Calculated properties

compound & symmetry & system & method & remark & result \\
\hline
trigonal KAg$_{3}$ZnC$_{6}$N$_{6}$ & P312, No. 149 & - & r2SCAN & doubtful: it relaxed to a cell whose proportions differ from the given one's by over 8% & hole effective mass (harmonic mean over directions) 0.847 m_e \\
rhombohedral ZnAl$_{4}$As$_{4}$S & R3m, No. 160 & (0001) plane strained biaxially by -2.4% & PBEsol & - & hole effective mass (harmonic mean over directions) 0.303 m_e; E$_{strained}$ − E$_{unstrained}$ 12.87 meV/atom; half-trace of the in-plane stress tensor (compression negative) -3.994 GPa \\
cubic Mg$_{6}$TiO$_{8}$ & Fm$\bar{3}$m, No. 225 & - & r2SCAN & - & hole effective mass (harmonic mean over directions) 2.016 m_e \\
tetragonal CsNa$_{2}$SbSe$_{4}$ & I$\bar{4}$2m, No. 121 & - & rSCAN & - & hole effective mass (harmonic mean over directions) 1.715 m_e \\
cubic ZrFe$_{2}$Ge & Fm$\bar{3}$m, No. 225 & - & TASK & - & hole effective mass (harmonic mean over directions) 0.354 m_e \\
rhombohedral Pb$_{2}$Zn$_{2}$STe$_{3}$ & R3m, No. 160 & - & r2SCAN & - & hole effective mass (harmonic mean over directions) 0.345 m_e \\
trigonal Ga$_{6}$Al$_{2}$Se$_{5}$S$_{3}$ & P3m1, No. 156 & - & r²SCAN+D3(BJ) & - & hole effective mass (harmonic mean over directions) 0.572 m_e \\
orthorhombic Cs$_{2}$HfI$_{3}$Cl$_{3}$ & Fmm2, No. 42 & - & PBEsol & - & hole effective mass (harmonic mean over directions) 0.656 m_e \\
orthorhombic Al$_{5}$P$_{2}$AsSb$_{2}$ & Imm2, No. 44 & - & PBEsol & - & hole effective mass (harmonic mean over directions) 0.241 m_e \\
trigonal Pb$_{3}$SrTa$_{2}$O$_{9}$ & P$\bar{3}$m1, No. 164 & - & MS1 & doubtful & hole effective mass (harmonic mean over directions) 2.538 m_e \\
Mg2Cd6S5Se3 & P3m1 & - & r2SCAN & - & hole effective mass (harmonic mean over directions) 0.460 m_e \\
rhombohedral GeC & R3m, No. 160 & - & GFN1-xTB (tight binding) & - & hole effective mass (harmonic mean over directions) 0.502 m_e \\
B8 MgTe & - & [11$\bar{2}$0] axis strained uniaxially by -1% & r2SCAN & - & hole effective mass (harmonic mean over directions) 0.427 m_e; E$_{strained}$ − E$_{unstrained}$ 0.571 meV/atom; uniaxial stress (tension positive) -0.702 GPa \\
orthorhombic PbMgSeTe & Pmn2$_{1}$, No. 31 & - & SCAN & - & hole effective mass (harmonic mean over directions) 0.445 m_e \\
tetragonal Li$_{4}$UO$_{5}$ & I4/m, No. 87 & - & HSE06 & doubtful & hole effective mass (harmonic mean over directions) 4.114 m_e \\
monoclinic AgCdAlTe$_{3}$ & Cm, No. 8 & (001) plane strained biaxially by -0.8% & LDA & doubtful & hole effective mass (harmonic mean over directions) 0.608 m_e \\
monoclinic NaSr$_{2}$Fe$_{2}$N$_{3}$ & C2/c, No. 15 & [100] axis strained uniaxially by -3% & PBEsol & doubtful: the gap is so narrow that the bands may be inverted & hole effective mass (harmonic mean over directions) 0.870 m_e \\
K2SiS3 & C2/m & - & TPSS & doubtful & hole effective mass (harmonic mean over directions) 2.403 m_e \\
Ag2MgSiO4 & I-4 & at 6 GPa & optB88-vdW & doubtful & hole effective mass (harmonic mean over directions) 2.424 m_e \\
hexagonal CsRbLa$_{2}$O$_{4}$ & P$\bar{6}$m2, No. 187 & - & rMGGAC & - & hole effective mass (harmonic mean over directions) 1.703 m_e; median energy of optical transitions 9.267 eV \\
Ca3WO6 & Fm-3m & at 3 GPa & LDA & - & hole effective mass (harmonic mean over directions) 1.419 m_e \\
monoclinic Cd$_{3}$Pb$_{2}$Se$_{3}$TeS & Cm, No. 8 & - & PBEsol & - & hole effective mass (harmonic mean over directions) 0.614 m_e \\
orthorhombic C$_{2}$N$_{2}$S & Cmce, No. 64 & - & r²SCAN+D3(BJ) & - & hole effective mass (harmonic mean over directions) 1.980 m_e \\
monoclinic C$_{18}$H$_{16}$S$_{2}$ & P2$_{1}$/c, No. 14 & at a pressure of 3 GPa & PBEsol+D3 & doubtful & hole effective mass (harmonic mean over directions) 2.772 m_e \\
tetragonal Li$_{2}$TeS$_{4}$ & I$\bar{4}$2m, No. 121 & - & vdW-DF2 & doubtful & hole effective mass (harmonic mean over directions) 0.713 m_e \\
orthorhombic Rb$_{2}$Pt$_{3}$S$_{4}$ & Fmmm, No. 69 & - & LDA & - & hole effective mass (harmonic mean over directions) 0.966 m_e \\
C6H4S4 & P-1 & - & rVV10 & - & hole effective mass (harmonic mean over directions) 2.544 m_e \\
orthorhombic Cs$_{2}$MgCdAg$_{2}$S$_{4}$ & C222, No. 21 & - & AM05 & doubtful & hole effective mass (harmonic mean over directions) 1.054 m_e \\
hexagonal RbPbBi & P6$_{3}$mc, No. 186 & - & r2SCAN & - & hole effective mass (harmonic mean over directions) 0.257 m_e \\
orthorhombic BaCaMg$_{4}$As$_{4}$ & Cmme, No. 67 & - & PBEsol & doubtful: the gap is so narrow that the bands may be inverted & hole effective mass (harmonic mean over directions) 0.396 m_e \\
SnCdTe2 & R3m & - & MS2 & - & hole effective mass (harmonic mean over directions) 0.394 m_e \\
monoclinic NaZnI$_{3}$ & C2/m, No. 12 & - & vdW-DF & - & hole effective mass (harmonic mean over directions) 0.984 m_e \\